First-principles data

* CrB-type ScSi (space group Cmcm), +1% biaxial strain in the (100) plane: PET-OMAD-S (machine-learned potential) strain-induced change in total energy 2.052 meV/atom, mean in-plane stress σ∥ (positive = tensile) 1.980 GPa